crystal; system; method; remark; result
amorphous InGaZnO4; "Zn atom (bonded to 3 O and 1 H; to 4 O without the defect; 1.73 Å from the defect) at interstitial H (charge -1; as H on metal; nearest metals Zn at 1.7 Å, Zn at 1.7 Å, Ga at 2.2 Å, In at 2.8 Å and In at 3.0 Å)"; r2SCAN; "such values missed their lab check; a learned potential made the glass; usually not the lowest form at this charge"; "C_Q(⁶⁷Zn) 16.9 MHz; η (EFG) 0.78"
amorphous indium-zinc oxide (2:1 In:Zn); "Zn atom (bonded to 4 O; 3.33 Å from the defect) at an O vacancy (charge 0; the missing O was bonded to 2 In and 2 Zn; nearest metals In at 1.7 Å, Zn at 2.2 Å, In at 2.4 Å, Zn at 2.6 Å and Zn at 3.3 Å)"; r2SCAN; "such values missed their lab check; a learned potential made the glass"; "C_Q(⁶⁷Zn) 21.3 MHz; η (EFG) 0.76"
a-In–Ga–Zn–O with cation ratio In:Ga:Zn = 10:1:1; "Zn atom (bonded to 4 O; 3.79 Å from the defect) at an O vacancy (charge 0; the missing O was bonded to 2 In and 1 Ga; nearest metals In at 1.7 Å, In at 1.8 Å, Ga at 2.2 Å, In at 3.6 Å and Zn at 3.8 Å)"; LAK on r2SCAN geometries; "such values missed their lab check; a learned potential made the glass; it may ionize in a larger cell"; C_Q(⁶⁷Zn) 31.1 MHz
amorphous In-Ga-Zn oxide (In:Ga:Zn = 1:1:4); "Zn atom (bonded to 4 O and 1 H; to 5 O without the defect; 1.79 Å from the defect) at an O vacancy holding one H (charge +1; as H on metal; the missing O was bonded to 4 Zn; nearest metals Zn at 1.9 Å, Zn at 2.1 Å, Zn at 2.4 Å, Zn at 2.8 Å and Zn at 2.9 Å)"; r2SCAN; "such values missed their lab check; a learned potential made the glass"; "C_Q(⁶⁷Zn) -9.1 MHz; η (EFG) 0.52"
amorphous gallium-zinc oxide (2:1 Ga:Zn); Zn atom (bonded to 4 O at 1.99 to 2.03 Å), defect-free, quenched sample 2; r2SCAN with semicore states; "such values missed their lab check; a learned potential made the glass"; C_Q(⁶⁷Zn) 9.0 MHz
amorphous In-Ga-Zn oxide (In:Ga:Zn = 4:2:3); "Zn atom (bonded to 4 O; 2.30 Å from the defect) at interstitial H (charge -1; as H on metal; nearest metals In at 1.8 Å, Zn at 2.3 Å, In at 2.8 Å, Zn at 3.0 Å and Zn at 3.1 Å)"; LAK on r2SCAN geometries; "such values missed their lab check; a learned potential made the glass; usually not the lowest form at this charge"; C_Q(⁶⁷Zn) -32.8 MHz
amorphous In-Ga-Zn oxide (In:Ga:Zn = 5:1:6); "Zn atom (bonded to 5 O; to 4 O without the defect; 2.28 Å from the defect) at interstitial H (charge +1; as a hydroxyl; nearest metals Zn at 2.3 Å, In at 2.4 Å, In at 2.5 Å, Zn at 2.6 Å and In at 3.0 Å)"; HSE06 on r2SCAN geometries; "such values missed their lab check; a learned potential made the glass"; C_Q(⁶⁷Zn) 22.1 MHz
a-In–Ga–Zn–O with cation ratio In:Ga:Zn = 1:1:2; "Zn atom (bonded to 4 O; to 3 O without the defect; 3.86 Å from the defect) at an O vacancy holding two H (charge 0; as two H on metals; the missing O was bonded to 1 In, 1 Ga and 2 Zn; nearest metals In at 1.9 Å, Zn at 2.4 Å, Zn at 2.4 Å, Ga at 2.7 Å and Zn at 3.4 Å)"; HSE06 on r2SCAN geometries; "such values missed their lab check; a learned potential made the glass; includes a lasting rearrangement of the glass"; C_Q(⁶⁷Zn) 21.1 MHz
amorphous indium-zinc oxide (1:1 In:Zn); "Zn atom (bonded to 4 O; 2.89 Å from the defect) at interstitial H (charge -1; as H on metal; nearest metals Zn at 1.7 Å, Zn at 1.8 Å, In at 2.8 Å, Zn at 2.9 Å and Zn at 3.1 Å)"; r2SCAN; "such values missed their lab check; a learned potential made the glass; usually not the lowest form at this charge"; "C_Q(⁶⁷Zn) 15.4 MHz; η (EFG) 0.65"
amorphous gallium-zinc oxide (1:2 Ga:Zn); "Zn atom (bonded to 4 O; 3.54 Å from the defect) at interstitial H (charge +1; as a hydroxyl; nearest metals Zn at 2.3 Å, Ga at 2.4 Å, Ga at 2.8 Å, Zn at 3.0 Å and Zn at 3.1 Å)"; HSE06 on r2SCAN geometries; "such values missed their lab check; a learned potential made the glass; includes a lasting rearrangement of the glass"; C_Q(⁶⁷Zn) -5.1 MHz
a-In–Ga–Zn–O with cation ratio In:Ga:Zn = 3:1:1; "Zn atom (bonded to 4 O; 2.78 Å from the defect) at interstitial H (charge -1; as a hydroxyl; nearest metals In at 2.5 Å, In at 2.6 Å, In at 2.7 Å, Zn at 2.8 Å and In at 2.8 Å)"; HSE06 on r2SCAN geometries; "such values missed their lab check; a learned potential made the glass; metals trap two of the electrons, and in HSE06 such forms are almost never as stable as charge +1; includes a lasting rearrangement of the glass"; C_Q(⁶⁷Zn) 31.0 MHz
amorphous In-Ga-Zn oxide (In:Ga:Zn = 1:2:1); Zn atom (bonded to 3 O at 1.88 to 1.96 Å), defect-free, quenched sample 3; HSE06 on r2SCAN geometries; "such values missed their lab check; a learned potential made the glass"; C_Q(⁶⁷Zn) 50.4 MHz
a-In–Ga–Zn–O with cation ratio In:Ga:Zn = 1:3:6; Zn atom (bonded to 4 O at 1.93 to 2.07 Å), defect-free, quenched sample 4; LAK on r2SCAN geometries; "such values missed their lab check; a learned potential made the glass"; C_Q(⁶⁷Zn) 16.2 MHz
amorphous indium-zinc oxide (1:5 In:Zn); "Zn atom (neighbours O at 1.89, 1.98 and 2.20 Å; H at 1.58 Å; nearest metal Zn at 2.56 Å; 1.58 Å from the defect) at an O vacancy holding two H (charge 0; as two H on metals; the missing O was bonded to 1 In and 3 Zn; nearest metals Zn at 2.0 Å, Zn at 2.1 Å, In at 2.4 Å, Zn at 2.6 Å and Zn at 2.6 Å)"; r2SCAN; "such values missed their lab check; a learned potential made the glass"; "C_Q(⁶⁷Zn) 34.6 MHz; η (EFG) 0.63"
a-In–Ga–Zn–O with cation ratio In:Ga:Zn = 2:1:1; Zn atom (bonded to 4 O at 1.91 to 2.08 Å), defect-free, quenched sample 1; r2SCAN; "such values missed their lab check; a learned potential made the glass; the sign means little, as η is near 1"; "C_Q(⁶⁷Zn) -21.6 MHz; η (EFG) 0.93"
a-In–Ga–Zn–O with cation ratio In:Ga:Zn = 2:2:1; Zn atom (bonded to 4 O at 1.99 to 2.10 Å), defect-free, quenched sample 5; r2SCAN with semicore states; "such values missed their lab check; a learned potential made the glass"; C_Q(⁶⁷Zn) -15.8 MHz
amorphous In-Zn oxide (In:Zn = 1:3); Zn atom (bonded to 5 O at 1.97 to 2.29 Å), defect-free, quenched sample 2; HSE06 on r2SCAN geometries; "such values missed their lab check; a learned potential made the glass; the sign means little, as η is near 1"; C_Q(⁶⁷Zn) 29.0 MHz
amorphous gallium-zinc oxide (5:1 Ga:Zn); "Zn atom (neighbours O at 1.90, 1.91 and 1.99 Å; nearest metal Zn at 2.94 Å; 2.82 Å from the defect) at interstitial H (charge +1; as a hydroxyl; nearest metals Zn at 2.4 Å, Ga at 2.6 Å, Ga at 2.6 Å, Zn at 2.8 Å and Zn at 2.8 Å)"; LAK on r2SCAN geometries; "such values missed their lab check; a learned potential made the glass"; "C_Q(⁶⁷Zn) 46.7 MHz; η (EFG) 0.08"
amorphous In-Ga-Zn oxide (In:Ga:Zn = 3:2:1); Zn atom (bonded to 4 O at 1.90 to 2.07 Å), defect-free, quenched sample 1; HSE06 on r2SCAN geometries; "such values missed their lab check; a learned potential made the glass"; C_Q(⁶⁷Zn) 19.8 MHz
a-In–Ga–Zn–O with cation ratio In:Ga:Zn = 5:1:3; Zn atom (bonded to 4 O at 1.96 to 2.13 Å), defect-free, quenched sample 1; LAK on r2SCAN geometries; "such values missed their lab check; a learned potential made the glass; the sign means little, as η is near 1"; C_Q(⁶⁷Zn) 16.0 MHz
amorphous In-Ga-Zn oxide (In:Ga:Zn = 2:1:2); "Zn atom (bonded to 4 O; to 5 O without the defect; 2.95 Å from the defect) at interstitial H (charge -1; as H on metal; nearest metals Zn at 1.8 Å, In at 1.8 Å, Zn at 3.0 Å, Ga at 3.0 Å and In at 3.0 Å)"; HSE06 on r2SCAN geometries; "such values missed their lab check; a learned potential made the glass; usually not the lowest form at this charge; includes a lasting rearrangement of the glass"; C_Q(⁶⁷Zn) 20.1 MHz
a-In–Ga–Zn–O with cation ratio In:Ga:Zn = 1:3:2; "Zn atom (bonded to 6 O; to 4 O without the defect; 3.94 Å from the defect) at an O vacancy (charge 0; the missing O was bonded to 1 In and 2 Ga; nearest metals Ga at 1.5 Å, Ga at 1.6 Å, In at 2.7 Å, Zn at 3.3 Å and In at 3.5 Å)"; r2SCAN; "such values missed their lab check; a learned potential made the glass"; "C_Q(⁶⁷Zn) -20.5 MHz; η (EFG) 0.83"